DFT results

compound, system, functional, remark, result
"β-Si3N4(0001) (NH2: 6.0 nm⁻², NH: 6.0 nm⁻²)", "band of the Si-N stretch of NH2 bonded to Si (2 modes per cell) at the reacting site after the step N-H* + Mo(NtBu)2(NMe2)2 → N-Mo(NtBu)2(NMe2)* + HNMe2, 1.5 nm² surface cell", r2SCAN+rVV10, such values missed their lab check in r2SCAN+rVV10; the product may have lower forms, lowest harmonic frequency in the band 842 1/cm; harmonic wave number of the uppermost mode in the band 851 1/cm
antiferrodistortive strontium titanium trioxide, "Ir on the Ti site (Ir_Ti), charge +1, spin 1, about C1 symmetry, nucleus: O with 1 Ti at 1.94 Å, 1 Ir at 1.98 Å and 2 Sr at 2.72 to 2.74 Å, 1.98 Å from the atom with the most spin", DD-PBE0 on HSE06 geometries, some of the distortion may be the host's own, "a_iso(¹⁷O) -0.62 MHz; axial component of the ¹⁷O hyperfine tensor, (A∥ − A_iso)/2 -3.77 MHz; ¹⁷O NQCC -5.36 MHz; N↑ − N↓ in the atom's Voronoi cell 0.045 electrons"